Simulation summary

BaBi2Mg2 (I4/mmm, no. 139), neutral Ba vacancy, calculated in a cell of 45 atoms / PBEsol+D3(BJ) / theoretical widest gap near the Fermi level: 0.334 eV / theoretical gap between filled and empty levels: 0.000 eV
Te3Tl5 (I4/mcm, no. 140), neutral Tl on the Te site (8-fold site), 32-site supercell, μ_Tl at the Tl-rich limit / PBEsol / formation energy: 0.01 eV
Mo3Rh5 (Amm2), W substituting for Mo (site 3 of 3), 1 in 12 / r2SCAN / substitution energy: 0.05 eV
In6Pd5 (C2/m, no. 12), Ag at the Pd position (site 3 of 3), 1 of 15 replaced / SevenNet-0 (machine-learned potential) / substitution energy: 1.05 eV
Al2As2GaP (Immm, no. 71) / PET-OMAD-S (machine-learned potential) / shear modulus (Hill average): 39.43 GPa / Young's modulus (Hill average): 103.7 GPa / Poisson's ratio (Hill average): 0.315 / longitudinal speed of sound in a polycrystal: 5.509 km/s / transverse speed of sound in a polycrystal: 2.864 km/s / elastic Debye temperature: 367.3 K
BaO3Sr2 (100) (Immm, no. 71), slab thickness = 5.5 Å / HSE06 / theoretical band gap: 1.99 eV
GeZr (Pnma, no. 62), Hf at the Zr position, 1 of 16 replaced / r2SCAN+SOC (remark: doubtful: the average over energy may be far from the value at the Fermi level itself, and can even change the other way) / density of states within about 0.4 eV of the Fermi level: 0.287 states/eV per atom
BiGa5Sr5 (P-6m2, no. 187), neutral Bi on the Ga site (12-fold site), calculated in a cell of 33 atoms / r2SCAN+SOC / density of states within about 0.4 eV of the Fermi level: 0.362 states/eV per atom